Within r²SCAN+D3(BJ), a neutral I-on-Cl antisite in NbCl2I2 (space group Immm) (40-atom cell) is found to have a calculated widest gap near the Fermi level of 1.144 eV and a calculated gap between filled and empty levels of 1.144 eV.
monoclinic La₃AgO₆ (space group P2/m, no. 10) was studied in hybrid DFT (HSE06), where its calculated gap between filled and empty levels equals 2.440 eV.